4H-silicon carbide (P6$_3$mc), oxygen in an interstitial position next to a silicon monovacancy, 4H polytype, charge -1, spin 1/2, on the hexagonal site of Si, about Cs symmetry, nucleus: C with 3 Si at 1.79 Å, 3.45 Å from the atom with the most spin by HSE06 -> principal ¹³C hyperfine value (smallest in size) 27.9 MHz, principal ¹³C hyperfine value (middle in size) 28.2 MHz, principal ¹³C hyperfine value (largest in size) 47.3 MHz, core-polarization part of the isotropic ¹³C hyperfine coupling -6.68 MHz
cubic diamond (carbon), carbon vacancy next to substitutional nitrogen, charge -1, spin 1, about C3v symmetry, nucleus: C with 4 C at 1.49 to 1.55 Å, 1.49 Å from the atom with the most spin, mean of 3 alike by HSE06 -> principal ¹³C hyperfine value (smallest in size) -8.88 MHz, principal ¹³C hyperfine value (middle in size) -10.7 MHz, principal ¹³C hyperfine value (largest in size) -10.9 MHz, core-polarization part of the isotropic ¹³C hyperfine coupling 1.26 MHz
sinoite (disilicon dinitride oxide), carbon replacing nitrogen next to carbon replacing nitrogen, charge +1, spin 1/2, about C1 symmetry, nucleus: C with 3 Si at 1.84 to 1.86 Å, part of the defect, 2.68 Å from the atom with the most spin by HSE06 (remark: this charge is never the stable one) -> principal ¹³C hyperfine value (smallest in size) -3.18 MHz, principal ¹³C hyperfine value (middle in size) -5.74 MHz, principal ¹³C hyperfine value (largest in size) 39.6 MHz, core-polarization part of the isotropic ¹³C hyperfine coupling -14.2 MHz